Calculated properties

| Formula | Symmetry | System | measured | Theory | Remark | Result |
|---|---|---|---|---|---|---|
| MgVIr4Ga2 | P4/mmm | - | - | MACE-MPA-0 (machine-learned potential) | - | Hill shear modulus 55.23 GPa; E_VRH 153.0 GPa; C11 342.0 GPa; C12 119.5 GPa; C13 210.9 GPa; C33 229.7 GPa |
| HfPd4Al3 | R-3m | - | - | PET-OMAD-S (machine-learned potential) | - | Hill shear modulus 44.63 GPa; E_VRH 122.2 GPa; C11 231.4 GPa; C12 116.1 GPa; C13 127.5 GPa; C33 198.8 GPa |
| V3O | I-42m | - | - | PET-OMAD-S (machine-learned potential) | - | Hill shear modulus 37.88 GPa; E_VRH 105.4 GPa; C11 204.5 GPa; C12 106.8 GPa; C13 146.3 GPa; C33 318.5 GPa |
| Cs2TeO2F4 | I4/mmm | - | - | r2SCAN | - | Hill shear modulus 5.68 GPa; E_VRH 15.37 GPa; Poisson's ratio ν_H in the Hill approximation 0.353; v_L (polycrystal) 2.415 km/s; isotropic aggregate V_S 1.151 km/s |
| Os5Ir | Amm2 | - | - | PET-OMat-S (machine-learned potential) | - | Hill shear modulus 226.2 GPa; E_VRH 564.5 GPa; Poisson's ratio ν_H in the Hill approximation 0.248; v_L (polycrystal) 5.536 km/s; isotropic aggregate V_S 3.205 km/s; Debye temperature from elastic constants 435.6 K |
| Mn2IrCo2PdAl2 | Imma | - | - | SevenNet-l3i5 (machine-learned potential) | - | Hill shear modulus 50.68 GPa; E_VRH 138.5 GPa; frequency of the highest optical mode at Γ in the computed cell 326.9 cm-1; energy per atom referenced to the P-4m2 atomic arrangement 68.35 meV per atom; Poisson's ratio ν_H in the Hill approximation 0.366; v_L (polycrystal) 5.133 km/s |
| Fe5BGe2 | I4/mcm | on the lattice of Fe5BSi2 | - | PET-OMat-S (machine-learned potential) | - | Hill shear modulus 92.61 GPa; E_VRH 245.6 GPa; C11 408.2 GPa; C12 209.3 GPa; C13 129.1 GPa; C33 381.3 GPa |
| Ta3Pd2 | I4/mmm | - | - | EAM (force field) | - | Hill shear modulus 50.52 GPa; E_VRH 138.0 GPa; C11 206.6 GPa; C12 155.9 GPa; C13 155.5 GPa; C33 196.5 GPa |
| ordered GaTe0.625Se0.375 | Pm | Pm site ordering, fraction of unlike pairs = 36% | - | PET-OMat-S+D3(BJ) (machine-learned potential) | - | Hill shear modulus 16.63 GPa; E_VRH 41.51 GPa; Poisson's ratio ν_H in the Hill approximation 0.248 |
| SrRhCuGe2 | I-4m2 | - | - | MACE-MPA-0 (machine-learned potential) | - | Hill shear modulus 32.91 GPa; E_VRH 84.97 GPa; C11 122.6 GPa; C12 32.22 GPa; C13 54.31 GPa; C33 85.08 GPa |
| H3Se2 | P1 | - | - | r²SCAN+D3(BJ) | - | Hill shear modulus 5.83 GPa; E_VRH 14.55 GPa; Poisson's ratio ν_H in the Hill approximation 0.249 |
| SrZrTeO6 | P312 | - | - | MACE-MPA-0 (machine-learned potential) | - | Hill shear modulus 40.02 GPa; E_VRH 103.5 GPa; C11 185.7 GPa; C12 91.83 GPa; C13 42.51 GPa; C33 94.02 GPa |
| SrAg2Sn2 | Pmmn | - | - | PET-OMat-S (machine-learned potential) | - | Hill shear modulus 14.79 GPa; E_VRH 40.28 GPa; Poisson's ratio ν_H in the Hill approximation 0.362; v_L (polycrystal) 3.162 km/s; isotropic aggregate V_S 1.472 km/s; Debye temperature from elastic constants 165.9 K |
| RbBeAs | P6_3/mmc | at the lattice parameters of RbBeP | - | PET-OMAD-S (machine-learned potential) | - | Hill shear modulus 36.20 GPa; E_VRH 88.56 GPa; C11 135.8 GPa; C12 37.28 GPa; C13 17.04 GPa; C33 84.53 GPa |
| MgZrHg | P4/nmm | - | - | PBEsol | doubtful | Hill shear modulus 39.45 GPa; isotropic aggregate V_S 2.156 km/s; Debye temperature from elastic constants 261.4 K |
| MoIr3Pt2 | C2/m | - | - | MACE-MPA-0 (machine-learned potential) | - | Hill shear modulus 150.9 GPa; E_VRH 392.3 GPa; Poisson's ratio ν_H in the Hill approximation 0.299; v_L (polycrystal) 5.168 km/s; isotropic aggregate V_S 2.765 km/s; Debye temperature from elastic constants 373.7 K |
| Ti6Ga2Se | Fm-3m | - | - | r2SCAN | - | Hill shear modulus 42.34 GPa; E_VRH 112.6 GPa; C11 159.9 GPa; C12 85.53 GPa; C44 46.15 GPa |
| SrCl2 | R-3m | - | SrCl2 (fluorite, Fm-3m): shear modulus 14.34 GPa (single crystal, 300 K, isotropic Hill average from single-crystal elastic constants, ultrasonic pulse) | rev-vdW-DF2 | - | Hill shear modulus 8.00 GPa; E_VRH 21.07 GPa; C11 42.20 GPa; C12 17.47 GPa; C13 14.83 GPa |
| Ru2VO6 | P4_2/mnm | at the lattice parameters of Ta2VO6 | - | PET-OMat-S (machine-learned potential) | - | Hill shear modulus 62.72 GPa; E_VRH 155.0 GPa; C11 145.7 GPa; C12 46.26 GPa; C13 77.06 GPa; C33 224.0 GPa |
| La2Y4Li5Cd | I4/mmm | - | - | SevenNet-l3i5 (machine-learned potential) | - | Hill shear modulus 10.51 GPa; E_VRH 28.49 GPa; C11 52.24 GPa; C12 19.49 GPa; C13 29.43 GPa; C33 36.78 GPa |
| Zn2Ga2N2SO | Pm | - | - | PBEsol | - | Hill shear modulus 58.24 GPa; E_VRH 152.4 GPa; Poisson's ratio ν_H in the Hill approximation 0.308; v_L (polycrystal) 6.238 km/s; isotropic aggregate V_S 3.283 km/s |
| ordered Ga0.5Al0.5Sb | Cm | - | Ga0.5Al0.5Sb (alloy, F-43m): Knoop hardness 335 kgf/mm² (polycrystal) | MACE-MPA-0 (machine-learned potential) | - | Hill shear modulus 25.70 GPa; E_VRH 66.03 GPa; Poisson's ratio ν_H in the Hill approximation 0.284; empirical-model Hv 3.881 GPa; v_L (polycrystal) 4.243 km/s; isotropic aggregate V_S 2.329 km/s |
| Mg3TaS4 | Cmmm | - | - | MACE-MPA-0 (machine-learned potential) | - | Hill shear modulus 41.37 GPa; E_VRH 108.0 GPa; Poisson's ratio ν_H in the Hill approximation 0.305; v_L (polycrystal) 5.658 km/s; isotropic aggregate V_S 2.995 km/s; Debye temperature from elastic constants 386.1 K |
| IrPt4Ag3 | P3m1 | - | - | PET-OMat-S (machine-learned potential) | - | Hill shear modulus 44.40 GPa; E_VRH 122.7 GPa; C11 266.3 GPa; C12 152.9 GPa; C13 118.5 GPa; C33 244.7 GPa |